First-principles data

Q: What does PBEsol on r2SCAN+rVV10 geometries give for a free-standing (101) film of 8 cation layers cut from polar orthorhombic (Pca21) Hf0.5Zr0.5O2 (polar axis c, Hf and Zr in alternate planes, with 3 H2O taken up on each face per 37 Å² cell) (remark: not checked against measurements; includes the effect of the field from its faces' net charge; it may have no barrier to the lower form; only metastable)?
A: The surface excess energy per unit area relative to the parent crystal and gaseous H2O at 0 K, averaged over both sides is -0.054 J m⁻² and the energy with respect to the bulk monoclinic (P21/c) phase and isolated H2O at 0 K is 39.7 meV per cation.